DFT results

formula & symmetry & method & calculated least direct gap [eV] \\
\hline
AgAsCl6Na2 & R3, No. 146 & HSE & 3.76 \\
MgP2Sr2 & Ibam, No. 72 & HSE & 1.97 \\